Calculated properties

With MACE-MPA-0 (machine-learned potential), we obtain for a neutral O_i center in NaCl-type indium(II) telluride (In-rich case, periodic cell with 32 atoms) a defect formation enthalpy ΔHf of -0.98 eV.

Calculations on a neutral Zr_Pb center in Pb2ZrTiO6 (lead zirconate titanate 50/50) in Pmm2, No. 25 (30-site supercell, all Δμ = 0 relative to the elemental phases) with MACE-MPA-0+D3(BJ) (machine-learned potential) yield a defect formation enthalpy ΔHf of -3.31 eV.

Calculations on a neutral V_Hf center (site 2 of 2) in Hf3Zr2N5 in C2/m, No. 12 (30-site supercell, all Δμ = 0 relative to the elemental phases) with r2SCAN (remark: doubtful) yield a defect formation enthalpy ΔHf of 2.10 eV.

With PBE, we obtain for a neutral As_i center in cubic indium monoarsenide in F-43m, No. 216 (In-rich case, periodic cell with 32 atoms) a defect formation enthalpy ΔHf of 2.99 eV.

With PW91, we obtain for a neutral Ge_i center in GeSi3 in R3m, No. 160 (+1% biaxial strain in the (0001) plane (cubic {111}), 52-atom supercell, Si-rich conditions) (remark: doubtful: it includes the strain energy of another functional's geometry) a defect formation enthalpy ΔHf of 3.73 eV.

With PBEsol+D3, we obtain for a neutral Sb vacancy (site 1 of 2) in In2PSb in R3m (32-atom cell, from the pure elements) (remark: doubtful: it includes the strain energy of another functional's geometry) a defect formation enthalpy ΔHf of 1.73 eV.

Calculations on a neutral V_Ta center in ZrTaC2 in R-3m, No. 166 (28-site supercell, all Δμ = 0 relative to the elemental phases) with PET-MAD-S 1.6 (machine-learned potential) yield a defect formation enthalpy ΔHf of 6.39 eV.

Calculations on a neutral V_Zr center in Y2Zr2O7 (yttrium zirconate) in Fd-3m, No. 227 (44-site supercell, all Δμ = 0 relative to the elemental phases) with PET-OMat-S (machine-learned potential) yield a defect formation enthalpy ΔHf of 15.35 eV.

With PBE, we obtain for a neutral Co_Fe center in B2 CoFe (Fe-rich case, periodic cell with 32 atoms) a defect formation enthalpy ΔHf of 0.51 eV.

With LDA, we obtain for a neutral V_O center (site 1 of 3) in Ta2O5 (ditantalum pentoxide) in Pbam, No. 55 (Ta-rich case, periodic cell with 28 atoms) a defect formation enthalpy ΔHf of 2.13 eV.

With PBE, we obtain for a neutral Sb_Ga center (site 5 of 5) in InGa5As5Sb in P3m1, No. 156 (36-site supercell, all Δμ = 0 relative to the elemental phases) (remark: doubtful: it includes the strain energy of another functional's geometry) a defect formation enthalpy ΔHf of 2.14 eV.

Calculations on a neutral V_N center in TiHf2C2N in I4mm, No. 107 (30-site supercell, all Δμ = 0 relative to the elemental phases) with PBEsol yield a defect formation enthalpy ΔHf of 3.62 eV.

With MACE-MPA-0+D3(BJ) (machine-learned potential), we obtain for a neutral Hf_Zr center in Hf3ZrO8 in I-42m, No. 121 (48-site supercell, all Δμ = 0 relative to the elemental phases) a defect formation enthalpy ΔHf of -0.63 eV.

With PBE, we obtain for a neutral Tl_Rb center in RbTlTe in Pnma, No. 62 (24-site supercell, all Δμ = 0 relative to the elemental phases) a defect formation enthalpy ΔHf of 1.28 eV.

Calculations on a neutral V_P center in MnP2O6 (manganese(II) metaphosphate) in P-31m, No. 162 (27-site supercell, all Δμ = 0 relative to the elemental phases) with PBEsol yield a defect formation enthalpy ΔHf of 7.74 eV.

With PBE, we obtain for a neutral V_Ni center (13-fold site) in PtNiSi in P3m1, No. 156 (24-site supercell, all Δμ = 0 relative to the elemental phases) a defect formation enthalpy ΔHf of 0.89 eV.

Calculations on a neutral V_Lu center (next to 3 Ni) in Lu4NiCd in F-43m, No. 216 (24-site supercell, all Δμ = 0 relative to the elemental phases) with PBE (remark: doubtful: it includes the strain energy of another functional's geometry) yield a defect formation enthalpy ΔHf of 2.22 eV.

With PBEsol, we obtain for a neutral V_Te center (site 2 of 3) in a sheet of Hf3SSe2Te3 (27-site supercell, all Δμ = 0 relative to the elemental phases) (remark: doubtful: it includes the strain energy of another functional's geometry) a defect formation enthalpy ΔHf of 2.47 eV.

Calculations on a neutral V_Mo center (site 1 of 2) in NbWMo2S8 in Pmm2, No. 25 (24-site supercell, all Δμ = 0 relative to the elemental phases) with r2SCAN+D3(BJ) yield a defect formation enthalpy ΔHf of 6.93 eV.

Calculations on a neutral V_O center (6-fold site) in hexagonal lanthanum sesquioxide (+1.5% biaxial (0001) strain, 30-atom supercell, La-rich conditions) with LDA (remark: doubtful: it includes the strain energy of another functional's geometry) yield a defect formation enthalpy ΔHf of 0.54 eV.

Calculations on a neutral V_Sr center in SrSnP in P4/nmm, No. 129 (24-site supercell, all Δμ = 0 relative to the elemental phases) with PET-OMat-S (machine-learned potential) yield a defect formation enthalpy ΔHf of 3.97 eV.

Calculations on a neutral B_i center in HfNbCN in R3m, No. 160 (28-site supercell, all Δμ = 0 relative to the elemental phases) with LAK (remark: doubtful: it includes the strain energy of another functional's geometry) yield a defect formation enthalpy ΔHf of 4.33 eV.

With PBEsol, we obtain for a neutral Cu_Te center in CuBiOTe in P4/nmm, No. 129 (32-site supercell, all Δμ = 0 relative to the elemental phases) a defect formation enthalpy ΔHf of 2.44 eV.

With PET-OMat-S (machine-learned potential), we obtain for a neutral N_i center in IrRhAl4 in I4/mmm, No. 139 (24-site supercell, all Δμ = 0 relative to the elemental phases) a defect formation enthalpy ΔHf of -0.98 eV.

With PBE, we obtain for a neutral Ti vacancy in Ti2Zr3Al in R32 (24-atom cell, from the pure elements) (remark: doubtful: it includes the strain energy of another functional's geometry) a defect formation enthalpy ΔHf of 1.44 eV.

Calculations on a neutral V_Se center (site 4 of 5) in Hf3SSe5 in P3m1, No. 156 (36-site supercell, all Δμ = 0 relative to the elemental phases) with PET-OMat-S+D3(BJ) (machine-learned potential) yield a defect formation enthalpy ΔHf of 3.61 eV.

With PBE+D3, we obtain for a neutral V_Ga center (site 1 of 3) in Ga3AlAs4 in P3m1, No. 156 (32-site supercell, all Δμ = 0 relative to the elemental phases) (remark: doubtful: it includes the strain energy of another functional's geometry) a defect formation enthalpy ΔHf of 3.30 eV.

Calculations on a neutral Se_S center (next to 3 Be and 1 Mg) in BeMg2S2Se in P3m1, No. 156 (24-site supercell, all Δμ = 0 relative to the elemental phases) with revPBE (remark: doubtful: it includes the strain energy of another functional's geometry) yield a defect formation enthalpy ΔHf of 0.16 eV.

With PBEsol, we obtain for a neutral V_N center (next to 4 B) in Al2B3N4P in Cm, No. 8 (30-site supercell, all Δμ = 0 relative to the elemental phases) a defect formation enthalpy ΔHf of 4.68 eV.

Calculations on a neutral Sn vacancy in SnO2 in Pbca (48-atom cell, Sn-rich) with SevenNet-0+D3(BJ) (machine-learned potential) yield a defect formation enthalpy ΔHf of 11.01 eV.

Calculations on a neutral B_i center in ε-cobalt monosilicide (Si-rich case, periodic cell with 32 atoms) with PBE yield a defect formation enthalpy ΔHf of 3.08 eV.

With PBE, we obtain for a neutral Ga_As center (site 1 of 2) in Ga3P2As in Cm, No. 8 (36-site supercell, all Δμ = 0 relative to the elemental phases) a defect formation enthalpy ΔHf of 2.16 eV.